nitrided SiO2 on the polar faces of 4H-SiC, O vacancy (charge +2; 3.0 Å into the amorphous SiO2 from the interface at the Si face (0001) of 4H-SiC; nearest its centre are Si at 1.8 Å, O at 2.0 Å and O at 2.1 Å) in a stack
functional: PBEsol on HSE06 geometries
remark: atoms' shifts narrowly missed their lab check; one small model of the interface
initial-state shift in the 1s binding energy of one oxygen atom caused by the defect centered 3.0 Å away: 1.08 eV
initial-state shift in the 2p binding energy of one silicon atom caused by the defect centered 3.1 Å away: 1.02 eV
initial-state shift in the 1s binding energy of one oxygen atom caused by the defect centered 3.1 Å away: 0.94 eV
initial-state shift in the 2p binding energy of one silicon atom caused by the defect centered 3.2 Å away: 1.12 eV

orthorhombic Hf0.5Zr0.5O2(100) on amorphous SiO2, O vacancy (charge -2; 5.7 Å into the orthorhombic Hf0.5Zr0.5O2 from the interface; nearest its centre are Zr at 1.7 Å, Hf at 1.9 Å and Hf at 2.1 Å) in a stack
functional: PBEsol on HSE06 geometries
remark: atoms' shifts narrowly missed their lab check; one small model of the interface; the alloy is an ordered stand-in
initial-state shift in the 1s binding energy of one oxygen atom caused by the defect centered 3.2 Å away: -0.33 eV
initial-state shift in the 1s binding energy of one oxygen atom caused by the defect centered 3.3 Å away: -0.30 eV
initial-state shift in the 1s binding energy of one oxygen atom caused by the defect centered 3.4 Å away: -0.27 eV
initial-state shift in the 3d binding energy of one zirconium atom caused by the defect centered 3.4 Å away: -0.55 eV
initial-state shift in the 1s binding energy of one oxygen atom caused by the defect centered 3.5 Å away: -0.28 eV

nitrided SiO2 on Si(110), N dangling bond (backed by two Si) (charge 0; spin moment 1 μB; 0.2 Å into the Si from the interface; nearest its centre are N at 0.0 Å, Si at 1.7 Å and Si at 1.7 Å) in a stack
functional: PBEsol on HSE06 geometries
remark: atoms' shifts narrowly missed their lab check; one small model of the interface; the defect has rebonded away from its first site
defect-induced ΔE_B(O 1s) (initial state, one atom 2.8 Å from the defect center, higher of 2 distinct values there): 0.26 eV
initial-state shift in the 2p binding energy of one silicon atom caused by the defect centered 3.0 Å away: -0.19 eV
initial-state shift in the 2p binding energy of one silicon atom caused by the defect centered 3.4 Å away: -0.02 eV
initial-state shift in the 2p binding energy of one silicon atom caused by the defect centered 3.5 Å away: -0.10 eV
initial-state shift in the 1s binding energy of one oxygen atom caused by the defect centered 3.6 Å away: 0.14 eV
initial-state shift in the 2p binding energy of one silicon atom caused by the defect centered 3.7 Å away: 0.29 eV

orthorhombic Hf0.5Zr0.5O2 between TiN(111) electrodes with 5.6 more O per nm², interstitial C (1.4 Å outside the electrode's outer plane that the polarization points towards; nearest its centre are C at 0.0 Å, Ti at 2.1 Å and Hf at 2.1 Å) in a stack
functional: PBEsol on r2SCAN geometries
remark: atoms' shifts narrowly missed their lab check; one small model of the interface; the oxide has a head-to-head domain wall; includes a wider rearrangement of the stack
initial-state shift in the 1s binding energy of one oxygen atom caused by the defect centered 3.4 Å away: -0.13 eV

orthorhombic HfO2(100) film on an amorphous SiO2 substrate, interstitial O (charge -2; 0.6 Å into the amorphous SiO2 from the interface; nearest its centre are O at 0.0 Å, Si at 1.6 Å and Hf at 2.1 Å) in a stack
functional: PBEsol on HSE06 geometries
remark: atoms' shifts narrowly missed their lab check; one small model of the interface
defect-induced O 1s BE shift without final-state effects (mean of 2 atoms 2.9 Å from the defect center): -0.51 eV
initial-state shift in the 1s binding energy of one oxygen atom caused by the defect centered 3.0 Å away: -0.54 eV
initial-state shift in the 1s binding energy of one oxygen atom caused by the defect centered 3.2 Å away: -0.50 eV
initial-state shift in the 2p binding energy of one silicon atom caused by the defect centered 3.2 Å away: -0.62 eV
initial-state shift in the 4f binding energy of one hafnium atom caused by the defect centered 3.3 Å away: -0.31 eV
initial-state shift in the 1s binding energy of one oxygen atom caused by the defect centered 3.4 Å away: -0.40 eV

a-HfO2 between two TiN(001) contacts (5.2 extra O/nm²), Ti on Hf's site (2.6 Å into the amorphous HfO2 from the electrode's outer plane; nearest its centre are Ti at 0.0 Å, O at 1.8 Å and O at 2.0 Å) in a stack
functional: PBEsol on r2SCAN geometries
remark: atoms' shifts narrowly missed their lab check; one small model of the interface; the stack has a lower, rebuilt form
initial-state shift in the 1s binding energy of one oxygen atom caused by the defect centered 2.9 Å away: -0.14 eV
initial-state shift in the 1s binding energy of one oxygen atom caused by the defect centered 3.0 Å away: -0.02 eV
change in Hf 4f binding energy on introducing the defect (initial-state model, single atom, lower in value of 2 kinds of site 3.2 Å from the defect centre): 0.06 eV
defect-induced ΔE_B(Hf 4f) (initial state, one atom 3.2 Å from the defect center, higher of 2 distinct values there): 0.23 eV
initial-state shift in the 2p binding energy of one titanium atom caused by the defect centered 3.2 Å away: -0.01 eV
initial-state shift in the 2p binding energy of one titanium atom caused by the defect centered 3.3 Å away: 0.01 eV

a-Al2O3/a-InGaZn4O7 stack, C on O's site with added H (charge 0; spin moment 1 μB; 1.4 Å into the amorphous InGaZn4O7 from the interface; nearest its centre are C at 1.5 Å, H at 1.5 Å and O at 1.7 Å) in a stack
functional: PBEsol on HSE06 geometries
remark: atoms' shifts narrowly missed their lab check; one small model of the interface; includes a wider rearrangement of the stack; a lower structure may be missing
initial-state shift in the 1s binding energy of one oxygen atom caused by the defect centered 1.7 Å away: 1.72 eV
initial-state shift in the 2p binding energy of one zinc atom caused by the defect centered 1.8 Å away: 1.24 eV
initial-state shift in the 2p binding energy of one zinc atom caused by the defect centered 2.2 Å away: 0.27 eV
initial-state shift in the 2p binding energy of one zinc atom caused by the defect centered 2.4 Å away: 0.46 eV
initial-state shift in the 2p binding energy of one zinc atom caused by the defect centered 2.6 Å away: 0.73 eV
change in O 1s binding energy on introducing the defect (initial-state model, single atom, lower in value of 2 kinds of site 2.7 Å from the defect centre): -0.07 eV

HfO2/SiO2 bilayer on (001) silicon, Si dangling bond (backed by three Si) (charge -1; 0.4 Å into the Si from the Si/SiO2 interface at the channel's lower face; nearest its centre are Si at 0.0 Å, Si at 2.4 Å and Si at 2.4 Å) in a stack
functional: PBEsol on HSE06 geometries
remark: atoms' shifts narrowly missed their lab check; one small model of the interface
initial-state ΔBE(O 1s) due to the defect (single atom, highest ΔBE of 3 site types 3.5 Å from defect center): -0.22 eV
initial-state shift in the 2p binding energy of one silicon atom caused by the defect centered 3.5 Å away: -0.18 eV
defect-induced Si 2p BE shift without final-state effects (mean of 2 atoms 3.7 Å from the defect center): -0.34 eV
initial-state shift in the 2p binding energy of one silicon atom caused by the defect centered 3.8 Å away: -0.31 eV
defect-induced Si 2p BE shift without final-state effects (mean of 3 atoms 3.9 Å from the defect center): -0.30 eV
initial-state shift in the 1s binding energy of one oxygen atom caused by the defect centered 3.9 Å away: -0.23 eV

a-HfO2/a-Al2O3 stack, O vacancy (charge 0; 0.5 Å into the amorphous Al2O3 from the interface; nearest its centre are Al at 1.6 Å, Hf at 1.8 Å and O at 2.2 Å) in a stack
functional: PBEsol on HSE06 geometries
remark: atoms' shifts narrowly missed their lab check; one small model of the interface
initial-state shift in the 1s binding energy of one oxygen atom caused by the defect centered 2.9 Å away: -0.03 eV
initial-state shift in the 1s binding energy of one oxygen atom caused by the defect centered 3.0 Å away: -0.24 eV
initial-state shift in the 1s binding energy of one oxygen atom caused by the defect centered 3.1 Å away: -0.16 eV
change in O 1s binding energy on introducing the defect (initial-state model, single atom, lower in value of 2 kinds of site 3.2 Å from the defect centre): -0.06 eV
defect-induced ΔE_B(O 1s) (initial state, one atom 3.2 Å from the defect center, higher of 2 distinct values there): 0.11 eV
initial-state shift in the 1s binding energy of one oxygen atom caused by the defect centered 3.3 Å away: -0.33 eV